First-principles data

1. Cu3MgO4 [#215], 8 GPa: PBEsol density of states within about 0.2 eV of the Fermi level 1.080 states/eV per atom, largest spin moment on one atom 0.000 μB
2. SnLi2Mn [#225]: LAK density of states within about 0.2 eV of the Fermi level 0.323 states/eV per atom, mean Fermi velocity 6.656 10⁵ m/s, spin polarisation near the Fermi level -20.53 %, largest spin moment on one atom 4.354 μB
3. Hf2TiNb2N5 [Immm]: PBE density of states within about 0.2 eV of the Fermi level 0.438 states/eV per atom
4. ordered WGe0.5Si1.5 [#38], +1.6% biaxial strain in (001), no Poisson relaxation: PW91 density of states within about 0.2 eV of the Fermi level 0.123 states/eV per atom
5. CdPbS2 [#123], fixed SnCdS2 cell: PBE density of states within about 0.2 eV of the Fermi level 0.136 states/eV per atom, shear modulus (Hill average) 32.30 GPa, Young's modulus (Hill average) 84.06 GPa, elastic constant C11 111.6 GPa, elastic constant C12 67.81 GPa, elastic constant C13 31.70 GPa
6. marcasite-type CoSb2: SCAN density of states within about 0.2 eV of the Fermi level 0.278 states/eV per atom
7. ordered Hf0.5Zr0.5Si0.5Ge0.5 [#6], (001) biaxial strain, ε = -2%: WC density of states within about 0.2 eV of the Fermi level 0.306 states/eV per atom
8. Ba2FeNbO6 [P4/mmm]: PBEsol density of states within about 0.2 eV of the Fermi level 0.254 states/eV per atom, spin polarisation near the Fermi level -44.29 %, largest spin moment on one atom 3.335 μB
9. NbO2 [#160], 8 GPa: PBE+D3(BJ) density of states within about 0.2 eV of the Fermi level 0.768 states/eV per atom, mean Fermi velocity 2.272 10⁵ m/s
10. InAg3O2 [R-3m]: PBE+U density of states within about 0.2 eV of the Fermi level 0.142 states/eV per atom
11. Ni3PdGeSi3 [#6], (100) biaxial strain, ε = -0.75%: PBEsol density of states within about 0.2 eV of the Fermi level 0.269 states/eV per atom, energy relative to the unstrained cell 1.277 meV/atom, mean in-plane stress, positive in tension -2.063 GPa
12. C49 TiSi2, ε_[010] = +1%, uniaxial: LDA density of states within about 0.2 eV of the Fermi level 0.267 states/eV per atom
13. W2PtSe2Te4 [P3m1]: r²SCAN density of states within about 0.2 eV of the Fermi level 0.392 states/eV per atom
14. Ni2V [#139]: rSCAN density of states within about 0.2 eV of the Fermi level 0.646 states/eV per atom, mean Fermi velocity 2.700 10⁵ m/s
15. PbSi4C3Ge2 [P3m1]: PBE density of states within about 0.2 eV of the Fermi level 0.170 states/eV per atom
16. AgAu2 [Cmcm], +1% biaxial strain in the (001) plane, other dimensions held: vdW-DF2 density of states within about 0.2 eV of the Fermi level 0.275 states/eV per atom